Calculated properties

formula & space group & system & method & remark & result \\
\hline
orthorhombic AgMnTiS$_{4}$ & Imma & neutral Mn interstitial, 28-atom supercell, elemental reference states & AM05 & doubtful: it includes the strain energy of another functional's geometry & E$_{form}$ 0.73 eV \\
monoclinic Sc$_{4}$SbTeSeS & P2/m & - & DFT (r2SCAN) & - & formation energy per atom -1.60 eV atom⁻¹ \\
palladinite (PdO) & - & N at the O position, 1/16 substitution & r2SCAN+D3(BJ)-ATM & - & energy of substitution 1.94 eV \\
tetragonal GeSi$_{4}$ & I4$_{1}$/a & neutral Ge vacancy, supercell of 40 atoms, under silicon-rich conditions & PET-OMat-S (machine-learned potential) & doubtful: the cells may differ in a second way, such as a distortion that only some of them made, so their differences needn't come from the stated change & E$_{form}$ 3.68 eV \\
tetragonal MnFeIr$_{2}$Co$_{2}$Ga$_{2}$ & P-4m2 & Cr at the Fe position, 1/4 substitution & DFT-PBEsol & - & density of states N(E) averaged over approximately E$_{F}$ ± 0.4 eV 0.551 states/eV per atom; spin polarisation near the Fermi level 49.62 %; net μ$_{spin}$ per cell 34.27 μ_B; largest on-site spin moment 3.081 μ_B \\
triclinic Au$_{2}$C$_{3}$S$_{3}$ & P-1 & - & SOGGA & doubtful: it includes the strain energy of another functional's geometry & formation energy per atom 0.15 eV atom⁻¹ \\
orthorhombic Zn$_{3}$Cd$_{5}$SeTe$_{7}$ & Pmm2 & - & DFT-PBEsol & - & formation energy per atom -0.40 eV atom⁻¹ \\
monoclinic BaPtAuBiSb & P2$_{1}$/m & (100) face, t$_{film}$ = 9.8 Å & HSE12s+SOC & doubtful: it includes the strain energy of another functional's geometry & γ$_{surf}$ 0.55 J/m2 \\
rhombohedral AuInO$_{2}$ & R-3m & neutral In-on-Au antisite defect, 28-atom supercell, elemental reference states & MACE-MPA-0 (machine-learned potential) & - & E$_{form}$ -1.18 eV \\
hexagonal Y$_{3}$NiLiCuAl$_{3}$ & P-62c & - & DFT (r2SCAN) & doubtful: it includes the strain energy of another functional's geometry & energy of mixing ΔE$_{mix}$ (reference states: Y$_{3}$NiCu$_{2}$Al$_{3}$ and Y$_{3}$NiLi$_{2}$Al$_{3}$, both in space group P-62m) 9.259 meV per atom \\
Ti2Pt3Zn & C2/m & - & hybrid DFT (HSE06) & - & density of states N(E) averaged over approximately E$_{F}$ ± 0.4 eV 0.309 states/eV per atom; spin polarisation near the Fermi level 9.87 %; largest on-site spin moment 0.812 μ_B \\
tetragonal Ca$_{2}$AlO$_{4}$ & I4/mmm & Zn at the Al position, 1/5 substitution & SevenNet-l3i5 (machine-learned potential) & - & energy of substitution 6.24 eV \\
rhombohedral Hf$_{2}$AsP & R3m & (11-20) face, t$_{film}$ = 10.9 Å & DFT (r2SCAN) & - & mean nearest-neighbour (NN) spacing 2.541 Å; slab thickness between the outermost nuclei 9.560 Å; closest atom–atom distance 2.421 Å \\
NaZr2TiF11 & C2/m & neutral Ti interstitial, 30-atom cell & DFT (r2SCAN) & doubtful: the moment doesn't fit the electron count, so bands are partly filled on this k-mesh & net μ$_{spin}$ per cell 3.553 μ_B; largest on-site spin moment 1.304 μ_B \\
orthorhombic Sr$_{4}$Au$_{6}$AlGa & Fmm2 & - & hybrid DFT (HSE06) & - & formation energy per atom -0.65 eV atom⁻¹ \\
Mo7CrN8 & P3m1 & F substituting for N (site 4 of 4), 12.5% F & DFT-PBEsol & - & density of states N(E) averaged over approximately E$_{F}$ ± 0.4 eV 0.459 states/eV per atom \\